| Formula | Symmetry | System | Theory | Result |
|---|---|---|---|---|
| Sr3Ag9In2 | C2/m | - | r²SCAN | length of lattice vector a 14.97 Å; b-axis lattice constant 9.696 Å; c lattice constant 4.768 Å |
| Hf4FeSi | P4/mcc | (101) surface, 4.1 Å film | r²SCAN | work function φ 3.7 eV |
| BaAuZn2Ga | I4mm | neutral native gallium interstitial, 25-atom cell | HSE06 | electronic density of states near the Fermi level (within about 0.4 eV) 0.347 states/eV per atom |
| ordered NbAs0.25P0.75 | Pmm2 | titanium substituting for niobium (site 1 of 6), 1 in 16 | BEEF-vdW | ΔE_sub 0.0 eV |
| ordered Sr2Si0.5Ge0.5O4 | F222 | - | r²SCAN | ΔE_f -3.0 eV atom⁻¹ |
| Pd2Cu3Ag2 | Cm | - | LDA | electronic density of states near the Fermi level (within about 0.4 eV) 0.308 states/eV per atom |
| Zr8Ga4CN3 | P-3m1 | neutral missing gallium atom (site 2 of 2), 48-atom cell | PBEsol | electronic density of states near the Fermi level (within about 0.4 eV) 0.401 states/eV per atom |
| TiCoNiZn | F-43m | - | SevenNet-l3i5 (machine-learned potential) | B_0 171 GPa |